r2SCAN meta-GGA gives the (010) surface of GdMnB4 in Pbam a surface energy γ of 2.8 J/m2.